{"formula": "rock-salt tantalum(IV) carbide", "sg": "Fm-3m, #225", "xc": "AM05", "density of electronic states g(E) within roughly 0.2 eV on either side of the Fermi level [states/eV per atom]": 0.308, "mean magnitude of the group velocity on the Fermi surface [10⁵ m/s]": 9.785}
{"formula": "Pd2NiSi6", "sg": "I4/mmm, #139", "xc": "r2SCAN", "density of electronic states g(E) within roughly 0.2 eV on either side of the Fermi level [states/eV per atom]": 0.298}
{"formula": "PtNiCu", "sg": "P3m1, #156", "xc": "PBEsol", "density of electronic states g(E) within roughly 0.2 eV on either side of the Fermi level [states/eV per atom]": 1.183, "mean magnitude of the group velocity on the Fermi surface [10⁵ m/s]": 3.137, "spin polarization P close to the Fermi level [%]": -61.92, "maximum site-projected spin moment [μ_B]": 0.544}
{"formula": "cesium trichlorotitanate(III) (CsTiCl3)", "sg": "P63/mmc, #194", "xc": "PW91", "density of electronic states g(E) within roughly 0.2 eV on either side of the Fermi level [states/eV per atom]": 0.518, "spin polarization P close to the Fermi level [%]": 87.20}
{"formula": "HfZr2TaSi4", "sg": "Pmmm, #47", "case": "at 1.5 GPa", "xc": "PBEsol", "density of electronic states g(E) within roughly 0.2 eV on either side of the Fermi level [states/eV per atom]": 0.494}
{"formula": "CsBaSb4", "sg": "Pm, #6", "case": "-0.5% biaxial strain in the (100) plane", "xc": "PBE+D3", "density of electronic states g(E) within roughly 0.2 eV on either side of the Fermi level [states/eV per atom]": 0.292}
{"formula": "indium mononitride (InN)", "sg": "P-6m2, #187", "xc": "r2SCAN+D4", "density of electronic states g(E) within roughly 0.2 eV on either side of the Fermi level [states/eV per atom]": 0.079, "total energy per atom referenced to the wurtzite (B4) structure [meV/atom]": 565.2}
{"formula": "Sr2RuNbO6", "sg": "P4/mmm, #123", "case": "-4.5% biaxial strain in the (001) plane, other dimensions held", "xc": "PBE", "remark": "doubtful", "density of electronic states g(E) within roughly 0.2 eV on either side of the Fermi level [states/eV per atom]": 0.342, "spin polarization P close to the Fermi level [%]": -4.23, "maximum site-projected spin moment [μ_B]": 0.409, "strain energy [meV/atom]": 83.02}